DFT results

compound	space group	method	electrons outside the atoms per formula unit
Eu2ZnAl7	P4mm	r²SCAN	0.55